compound	symmetry	theory	calculated energy band gap [eV]
cubic LiMgRhH₆	F4̄3m	TPSSh	3.70